Formula  Space group  Theory  Atomic volume [Å³/atom]
Al2GaPSb2  P3m1  PET-OMAD-S (machine-learned potential)  25.8